Simulation summary

IrBiO4 (iridium bismuth oxide), slab model of the (001) surface, ~7 Å thick, indexed on the ordered crystal's axes by HSE06 => D(E) averaged from about 0.2 eV below to about 0.2 eV above EF 0.294 states/eV per atom
trigonal ZrNb3Al2C2 (zirconium niobium aluminum carbide) in P3m1, (11-20) surface plane, 7.8 Å thick by TM => D(E) averaged from about 0.2 eV below to about 0.2 eV above EF 0.595 states/eV per atom
Hf2TaAu in P4/mmm, (110) surface, 4.7 Å film by r2SCAN => D(E) averaged from about 0.2 eV below to about 0.2 eV above EF 1.193 states/eV per atom
2H-tantalum(IV) sulfide, ultrathin sheet, 1 ML by rev-vdW-DF2 (remark: doubtful: the average over energy may be far from the value at the Fermi level itself, and can even change the other way) => D(E) averaged from about 0.2 eV below to about 0.2 eV above EF 0.792 states/eV per atom
(110)-oriented cubic intermetallic VMn2Ga surface in Fm-3m, 8.1 Å thick by PBEsol (remark: doubtful) => D(E) averaged from about 0.2 eV below to about 0.2 eV above EF 0.867 states/eV per atom, spin polarization near the Fermi level -38.85 %, maximum atom-resolved spin moment 2.470 Bohr magnetons
(001)-oriented orthorhombic intermetallic LaPdSn surface in Pnma, 11.9 Å thick by PBEsol => D(E) averaged from about 0.2 eV below to about 0.2 eV above EF 0.628 states/eV per atom
(110)-oriented tetragonal intermetallic Ca5ZnIn4 surface in P4/mmm, 10.7 Å thick by BEEF-vdW (remark: doubtful: the cells may differ in a second way, such as a distortion that only some of them made, so their differences needn't come from the stated change) => D(E) averaged from about 0.2 eV below to about 0.2 eV above EF 0.590 states/eV per atom
(110)-oriented cubic intermetallic TaMoNiAl surface in F-43m, 4.3 Å thick by vdW-DF3-opt2 => D(E) averaged from about 0.2 eV below to about 0.2 eV above EF 0.743 states/eV per atom
SrNiCu2 in R-3m, (11-20) surface, 4.1 Å film by TM => D(E) averaged from about 0.2 eV below to about 0.2 eV above EF 0.615 states/eV per atom
Zr8N2O3 in C2/m, (110) surface, 11.0 Å film by vdW-DF-cx => D(E) averaged from about 0.2 eV below to about 0.2 eV above EF 0.716 states/eV per atom
NbRh2Al3 in P4/mmm, (110) surface, 4.2 Å film by MS-PBEl => D(E) averaged from about 0.2 eV below to about 0.2 eV above EF 0.427 states/eV per atom
ZrNbNiSi2 in C2/m, (100) surface, 8.7 Å film by r2SCAN => D(E) averaged from about 0.2 eV below to about 0.2 eV above EF 0.680 states/eV per atom
(10-10)-oriented hexagonal intermetallic YPt2Al surface in P63/mmc, 3.7 Å thick by r2SCAN => D(E) averaged from about 0.2 eV below to about 0.2 eV above EF 0.512 states/eV per atom
Sc2Au3Ag, (110) film, about 12 Å thick, with Zn for the outermost Ag by PBEsol => D(E) averaged from about 0.2 eV below to about 0.2 eV above EF 0.494 states/eV per atom
(100)-oriented orthorhombic intermetallic TaPt2Pd surface in Pmmn, 13.6 Å thick by r2SCAN+SOC => D(E) averaged from about 0.2 eV below to about 0.2 eV above EF 0.400 states/eV per atom
tetragonal intermetallic Sr4Mg5La in P4/mmm by PBEsol => D(E) averaged from about 0.2 eV below to about 0.2 eV above EF 0.886 states/eV per atom
(101)-oriented tetragonal intermetallic CaSc4Zn5 surface in P4/mmm, 9.9 Å thick by WC => D(E) averaged from about 0.2 eV below to about 0.2 eV above EF 1.061 states/eV per atom
tetragonal HfTiSi (hafnium titanium silicide) in P4/nmm, (101) surface plane, 9.9 Å thick by r2SCAN+SOC => D(E) averaged from about 0.2 eV below to about 0.2 eV above EF 1.075 states/eV per atom
monoclinic Au5Ga2Ge2 (gold gallium germanide) in C2/m, (110) surface plane, 10.5 Å thick by HSE06 => D(E) averaged from about 0.2 eV below to about 0.2 eV above EF 0.266 states/eV per atom
intermetallic TiNiAl2, slab model of the (001) surface, ~12 Å thick, indexed on the ordered crystal's axes by rMS-RPBEl => D(E) averaged from about 0.2 eV below to about 0.2 eV above EF 0.713 states/eV per atom
(110)-oriented tetragonal intermetallic Ta4Ru3Al surface in P4/mmm, 4.2 Å thick by r2SCAN+D3(BJ)-ATM => D(E) averaged from about 0.2 eV below to about 0.2 eV above EF 0.943 states/eV per atom
In8Se (indium selenide), slab model of the (100) surface, ≈11 Å thick, In → Ga substitution at the outermost In sites by r2SCAN => D(E) averaged from about 0.2 eV below to about 0.2 eV above EF 0.401 states/eV per atom
(100)-oriented tetragonal intermetallic LaPd4Sn2 surface in P42/mnm, 12.0 Å thick by MS0 => D(E) averaged from about 0.2 eV below to about 0.2 eV above EF 0.500 states/eV per atom
Y3Pt2Ni in P21/m, (010) surface, 8.7 Å film by HISS => D(E) averaged from about 0.2 eV below to about 0.2 eV above EF 0.475 states/eV per atom